{"compound": "GeAsSe", "space_group": "Pnna, No. 52", "system": "2D slab, 1-layer slab", "method": "r²SCAN+D3(BJ)", "VBM depth below vacuum [eV]": 5.9}
{"compound": "ordered LiSn₀.₂₅Ge₀.₇₅NO", "space_group": "P1, No. 1", "method": "DFT (PBEsol)", "volume [Å^3/atom]": 11}
{"compound": "Cu₆Te₂SSe₃", "space_group": "P3m1, No. 156", "method": "PBE+D3(BJ)", "remark": "doubtful: it includes the strain energy of another functional's geometry", "ΔH_mix relative to Cu₂SSe (P3m1) and Cu₂TeSe (P3m1) [meV/atom]": 9.286}
{"compound": "Cd2ZnS3", "space_group": "P3m1", "system": "(11-20) surface, 6.1 Å film", "method": "PBE+D3(BJ)", "electron affinity [eV]": 4.0}
{"compound": "B1 InP", "method": "PBE+SOC", "density of states within about 0.2 eV of the Fermi energy [states/eV per atom]": 0.556, "mean carrier speed at the Fermi energy [10⁵ m/s]": 7.041}
{"compound": "Sn3Si", "space_group": "P3m1", "system": "(11-20) surface, 4.4 Å film, hydrogen-capped", "method": "DFT (PBEsol)", "z_max − z_min of the non-H nuclei in the slab [Å]": 2.266, "smallest separation between two non-hydrogen atoms [Å]": 2.571}
{"compound": "NiCuAl", "space_group": "Cm, No. 8", "method": "DFT (PBE)", "density of states within about 0.2 eV of the Fermi energy [states/eV per atom]": 0.506}
{"compound": "PdNb₂Se₆", "system": "2D slab", "method": "DFT (PBE)", "enthalpy of formation [eV per atom]": -0.7}
{"compound": "ordered In₀.₅Al₀.₅GaO₃", "space_group": "R3, No. 146", "method": "DFT (PBE)", "remark": "doubtful", "harmonic mean of the directional hole effective masses [m₀]": 1.661}
{"compound": "PdPb₂", "space_group": "I4/mcm, No. 140", "system": "gold atom occupying a palladium lattice site, 1-in-8 replacement", "method": "DFT (PBE)", "lattice parameter a [Å]": 7.076, "unit cell dimension c [Å]": 5.929, "average of the 10 shortest interatomic distances from the doping site [Å]": 3.067, "per-atom volume change ΔV/V_0 [%]": 1.421}
{"compound": "MgS", "space_group": "P6₃mc, No. 186", "system": "(101̄0)-oriented surface, 3.5 Å thick", "method": "DFT (PBE)", "average distance from each atom to its closest neighbor [Å]": 2.290, "z_max − z_min of the slab's atomic positions [Å]": 4.934, "closest atom–atom distance [Å]": 2.218}
{"compound": "ordered Mg₀.₅Zn₀.₅Sc₂Se₄", "space_group": "F4̄3m, No. 216", "method": "PBE0", "computed band-gap energy [eV]": 2.2}
{"compound": "ordered PtS₀.₅Se₁.₅", "space_group": "C2/m, No. 12", "system": "2D slab, layer count 2", "method": "PBE+D3(BJ)", "average distance from each atom to its closest neighbor [Å]": 2.464, "distance between the outermost atomic planes [Å]": 17.25, "average interlayer spacing [Å]": 9.743}
{"compound": "ZrTiSi4", "space_group": "F222", "system": "(110) surface, 4.3 Å film", "method": "DFT (r2SCAN)", "density of states within about 0.2 eV of the Fermi energy [states/eV per atom]": 0.333}
{"compound": "cubic BaCl₂", "system": "neutral chlorine self-interstitial, 24-atom supercell", "method": "DFT (PBE)", "M_tot per cell [Bohr magnetons]": 1, "maximum site-projected spin moment [Bohr magnetons]": 0.219}
{"compound": "NbMoS₂Se₂", "space_group": "P6̄m2, No. 187", "system": "neutral missing sulfur atom, 24-atom supercell, referenced to the pure elements", "method": "DFT (r2SCAN)", "remark": "doubtful: it includes the strain energy of another functional's geometry", "defect formation energy [eV]": 2.4}
{"compound": "SrPbTi₂O₆", "space_group": "Fm3̄m, No. 225", "method": "SevenNet-0 (machine-learned potential)", "K_0 [GPa]": 166}
{"compound": "Ga2SeS", "system": "sheet", "method": "DFT (PBE)", "mean 2D Young's modulus [N/m]": 70.97}
{"compound": "ordered Ba₀.₅Sr₀.₅Cl₂", "space_group": "P4/mmm, No. 123", "system": "(1 0 1)-oriented surface, 4.1 Å thick", "method": "DFT (PBEsol)", "specific surface energy [J/m2]": 0.2}
{"compound": "Co", "space_group": "Fm3̄m, No. 225", "system": "(0 0 1)-oriented surface, 19.3 Å thick", "method": "vdW-DF-cx", "remark": "doubtful: it includes the strain energy of another functional's geometry", "specific surface energy [J/m2]": 3.3, "measured": "Co (Fm-3m): mean surface energy = 1.95 J/m² (solid-vapour, near melting point)"}
{"compound": "MoWSSe3", "space_group": "P3m1", "system": "neutral S-on-W antisite, 24-atom cell, from the pure elements", "method": "DFT-LDA", "remark": "doubtful: it includes the strain energy of another functional's geometry", "defect formation energy [eV]": 5.2}
{"compound": "ordered Ge₀.₅Si₀.₅O₂", "space_group": "Cmmm, No. 65", "system": "(0 1 0)-oriented surface, 6.1 Å thick", "method": "MACE-MPA-0 (machine-learned potential)", "specific surface energy [J/m2]": 0.8}
{"compound": "Ni3Cl5Br", "space_group": "Cm", "system": "sheet, 1 layer", "method": "rev-vdW-DF2", "magnetic moment [μB per atom]": 0.7}
{"compound": "Zr₃CN₂", "space_group": "Immm, No. 71", "system": "(0 1 0)-oriented surface, 6.9 Å thick", "method": "DFT (PBE)", "density of states within about 0.2 eV of the Fermi energy [states/eV per atom]": 0.304}
{"compound": "Nb₂W", "space_group": "Fmmm, No. 69", "method": "DFT (PBEsol)", "density of states within about 0.2 eV of the Fermi energy [states/eV per atom]": 0.894, "mean carrier speed at the Fermi energy [10⁵ m/s]": 5.742}
{"compound": "TiMoTe₄", "space_group": "P6̄m2, No. 187", "system": "neutral interstitial oxygen, 24-atom supercell", "method": "rev-vdW-DF2", "density of states within about 0.4 eV of the Fermi energy [states/eV per atom]": 0.373}
{"compound": "InCu₃O₂", "space_group": "R3̄m, No. 166", "method": "MACE-MPA-0 (machine-learned potential)", "volume [Å^3/atom]": 16}
{"compound": "GeSi₂O₆", "space_group": "C2, No. 5", "system": "neutral missing germanium atom, 36-atom supercell", "method": "DFT (PBE)", "computed largest spacing between adjacent energy levels near the Fermi level [eV]": 3.403, "computed E_gap (HOMO-LUMO) [eV]": 0.330}
{"compound": "Pd₃Zn", "space_group": "P6₃/mmc, No. 194", "system": "(0001)-oriented surface, 6.8 Å thick", "method": "DFT-LDA", "remark": "doubtful: it includes the strain energy of another functional's geometry", "specific surface energy [J/m2]": 1.7}
{"compound": "TiMoN", "space_group": "I41md", "system": "(110) surface, 7.4 Å film", "method": "DFT (PBEsol)", "average distance from each atom to its closest neighbor [Å]": 1.973, "z_max − z_min of the slab's atomic positions [Å]": 5.976, "closest atom–atom distance [Å]": 1.847}
{"compound": "Ge₃C", "space_group": "P3m1, No. 156", "method": "DFT (PBE)", "density of states within about 0.2 eV of the Fermi energy [states/eV per atom]": 0.178, "mean carrier speed at the Fermi energy [10⁵ m/s]": 4.304}
{"compound": "CuSnO₂", "space_group": "P4mm, No. 99", "system": "2D slab, layer count 3", "method": "DFT-LDA", "remark": "doubtful", "work function φ [eV]": 5.6}